Simulation summary

SnSe2O6 (P21/c), biaxially strained by +1.2% in the (100) plane; SevenNet-l3i5 (machine-learned potential) (remark: without LO-TO splitting); top zone-centre optical mode: 830 1/cm
Ga4NPAs2 (P-4m2); GGA-PBEsol (remark: without LO-TO splitting); top zone-centre optical mode: 438 1/cm
Pb2AsI (R-3m); PET-OMAD-S (machine-learned potential) (remark: without LO-TO splitting); top zone-centre optical mode: 123 1/cm
Zr2SnS2Se4 (P3m1); rVV10 (remark: without LO-TO splitting); top zone-centre optical mode: 303 1/cm
PdCu (C2/m), in the unit cell of PdAu; GGA-PBEsol (remark: without LO-TO splitting); top zone-centre optical mode: 141 1/cm
AgSn2 (R-3m); r²SCAN (remark: without LO-TO splitting); top zone-centre optical mode: 123 1/cm
NiPt2Au9 (C2/m), biaxially strained by +1.5% in the (001) plane; r²SCAN (remark: without LO-TO splitting); top zone-centre optical mode: 182 1/cm
HfZrS2Te2 (Cm); r²SCAN+D3(BJ) (remark: without LO-TO splitting); top zone-centre optical mode: 308 1/cm
LaZn3Si (I4mm); PET-OMat-S (machine-learned potential) (remark: without LO-TO splitting); top zone-centre optical mode: 303 1/cm
Ba2AuO2Br (R-3m); r²SCAN+D3(BJ)-ATM (remark: without LO-TO splitting); top zone-centre optical mode: 589 1/cm
Mg2ZnO3 (P-3m1); r²SCAN (remark: without LO-TO splitting); top zone-centre optical mode: 635 1/cm
NaAgHgGeSSe3 (P1), +1% biaxial strain in the (010) plane; r²SCAN (remark: without LO-TO splitting); top zone-centre optical mode: 362 1/cm
Pb2SnNbO6 (R3m); r²SCAN (remark: without LO-TO splitting); top zone-centre optical mode: 574 1/cm
BaHfS3 (C2/m); r²SCAN (remark: without LO-TO splitting); top zone-centre optical mode: 375 1/cm
ordered MgS0.25Te0.75 (P3m1); GGA-PBEsol (remark: without LO-TO splitting); top zone-centre optical mode: 362 1/cm
Ta2Nb3VC6 (P3m1); GGA-PBEsol (remark: without LO-TO splitting); top zone-centre optical mode: 687 1/cm